tetragonal InAlZnSiN4 (I-4); DFT (PBEsol) (remark: doubtful: it relaxed to a cell whose proportions differ from the given one's by over 8%); mixing energy relative to ZnAl2SiN4 and ZnIn2SiN4 in the I-42m structure: -3.908 meV/atom
rhombohedral La2AsTe (R3m), Br_Te, 1 in every 13 substituted; r2SCAN meta-GGA; lattice parameter a: 4.371 Å; unit-cell parameter c: 23.30 Å; average nearest-neighbor distance at the 6-coordinate dopant site: 3.376 Å; change in cell volume per atom: -0.326 %
orthorhombic Fe5Pt2Ni intermetallic (Pbam), V_Ni^0, 32 atoms/cell; r2SCAN meta-GGA; average DOS within approximately ±0.4 eV of the Fermi level: 0.684 states/eV per atom; spin polarisation in the vicinity of the Fermi level: -63.04 %; M_tot per cell: 65.25 Bohr magnetons; highest spin moment of any atom: 3.141 Bohr magnetons
ZrFe4Al8 (C2/m), neutral Fe-on-Al antisite (14-fold site), 26-atom cell, from the pure elements; DFT (PBEsol) (remark: doubtful: it relaxed to a cell whose proportions differ from the given one's by over 8%); E_form: 0.86 eV
rhombohedral La4In3 intermetallic (R-3), (10-10) slab, d_slab = 8.4 Å; r2SCAN+SOC; vacuum work function: 3.08 eV
Rb2NaIrBr6 (P-3m1), (10-10) surface, 12.7 Å film; DFT (PBEsol); surface energy: 0.09 J m-2
α-Nb2C (Pnma), vanadium substituting for Nb (site 2 of 2), 1 in every 16 substituted; MACE-MPA-0 (machine-learned potential); substitutional energy: 0.11 eV
triclinic CrGe2F6 (P-1), 2D sheet, 1-layer slab; r2SCAN+rVV10; mean distance to the closest neighbouring atom: 1.869 Å; vertical distance between the top and bottom atoms: 4.421 Å; lattice parameter a: 4.706 Å; unit cell dimension b: 4.844 Å
trigonal Sr3Pb2Nb4O15 (strontium lead niobium oxide) (P3m1); HSE06 hybrid DFT; theoretical density: 6.676 g/cm^3; mean distance to the closest neighbouring atom: 2.040 Å; lattice parameter a: 5.669 Å; unit-cell parameter c: 11.52 Å; mean interatomic distance between strontium and its 12 nearest neighbouring atoms: 2.840 Å
WSi (P4/nmm), (101) surface, 11.0 Å film; r2SCAN meta-GGA; mean distance to the closest neighbouring atom: 2.543 Å; separation of the film's two opposite outermost atomic planes: 10.07 Å; separation of the closest pair of atoms: 2.510 Å
trigonal Sn5Ge10Si (P3m1); r2SCAN meta-GGA; lattice parameter a: 4.194 Å; unit-cell parameter c: 27.69 Å
tetragonal Sr2IrCoSi2 (strontium iridium cobalt silicide) (P-4m2), Fe_Ir, 1 in every 4 substituted; AM05 (remark: doubtful: it includes the strain energy of another functional's geometry); substitutional energy: 1.04 eV